First-principles data

According to r2SCAN, KCuO (I4/mmm) has a formation energy of -1.11 eV per atom.
At the r²SCAN+rVV10 level, PtZrTaNbS8 (P2/m) (remark: doubtful: it includes the strain energy of another functional's geometry) shows a formation energy of -1.13 eV per atom.
According to SevenNet-0 (machine-learned potential), BaPbHf2O6 (Amm2) has a formation energy of -3.01 eV per atom.
At the AM05 level, thortveitite (Sc2Si2O7) (C2/m) shows a formation energy of -3.18 eV per atom.
According to PBE, Ti2CoP2 (P63/mmc) has a formation energy of -1.04 eV per atom.
At the PBE+U level, CrVO3F (Cmcm) shows a formation energy of -2.56 eV per atom.
At the TPSS level, ordered InP0.25As0.75 (Pmm2) (remark: doubtful: it includes the strain energy of another functional's geometry) shows a formation energy of -0.19 eV per atom.
At the PBE level, TmEr2Mn13B2 (Cmmm) shows a formation energy of -0.04 eV per atom.
According to SevenNet-l3i5 (machine-learned potential), NaLaTa2O6 (P4/mmm) has a formation energy of -2.76 eV per atom.
According to PBEsol, ordered W0.5Mo0.5N (R3) has a formation energy of -0.50 eV per atom.
At the WC level, Ta4B3 (R3m) (remark: doubtful: it includes the strain energy of another functional's geometry) shows a formation energy of -0.51 eV per atom.
At the PBEsol level, InYAl2N4 (P-42m) shows a formation energy of -0.98 eV per atom.
According to r2SCAN, IrAs (P63/mmc) has a formation energy of -0.17 eV per atom.
According to PET-OMAD-S (machine-learned potential), CuTaS3 (Amm2) has a formation energy of -0.52 eV per atom.
According to PBEsol, ordered MgSe0.25Te0.75 (P3m1) has a formation energy of -0.91 eV per atom.
According to r2SCAN, ordered NbSnS1.5Se2.5 (P3m1) (remark: doubtful: it includes the strain energy of another functional's geometry) has a formation energy of -0.54 eV per atom.
According to PBE+rVV10L, ordered Zr0.25Ti0.75Si (Pm) (remark: doubtful: it includes the strain energy of another functional's geometry) has a formation energy of -0.82 eV per atom.
At the r2SCAN level, MnFeP2 (Cc) (remark: doubtful: it includes the strain energy of another functional's geometry) shows a formation energy of -0.46 eV per atom.
According to MACE-MPA-0 (machine-learned potential), MgHfO3 (R-3) has a formation energy of -3.33 eV per atom.
At the SevenNet-l3i5 (machine-learned potential) level, AsAlN2 (P3m1) (remark: doubtful: it relaxed to a cell whose proportions differ from the given one's by over 8%) shows a formation energy of -0.37 eV per atom.
At the PBE level, NaLiZrMoO6 (R3) (remark: doubtful: it includes the strain energy of another functional's geometry) shows a formation energy of -2.39 eV per atom.
According to MACE-MPA-0 (machine-learned potential), HfTa5N6 (P-6m2) has a formation energy of -1.22 eV per atom.
According to r2SCAN, LaTiTaO6 (P312) (remark: doubtful: it includes the strain energy of another functional's geometry) has a formation energy of -3.50 eV per atom.
According to SevenNet-l3i5 (machine-learned potential), In3AsSb2 (Cc) (P1 order with 56% unlike pairs) has a formation energy of -0.15 eV per atom.
At the PBE level, Ga2Al3As3Sb2 (R3m) (remark: doubtful: it includes the strain energy of another functional's geometry) shows a formation energy of -0.30 eV per atom.
At the LDA level, WReS3Te (P3m1) (remark: doubtful: it includes the strain energy of another functional's geometry) shows a formation energy of -0.45 eV per atom.
According to SevenNet-0 (machine-learned potential), LaYLu2O6 (R32) has a formation energy of -3.52 eV per atom.
At the PBE level, PbCdH4 (P4/mmm) shows a formation energy of 0.48 eV per atom.
According to r2SCAN, TaRuCo2 (P4/mmm) has a formation energy of -0.10 eV per atom.
According to PET-OMAD-S (machine-learned potential), W4PCl (P4mm) (remark: doubtful: it includes the strain energy of another functional's geometry) has a formation energy of 0.07 eV per atom.
At the r2SCAN level, ordered In0.5Ga0.25Al0.25N (I-4) shows a formation energy of -0.59 eV per atom.
According to PBE, ordered Ta0.5Nb0.5O2 (Cmmm) has a formation energy of -2.56 eV per atom.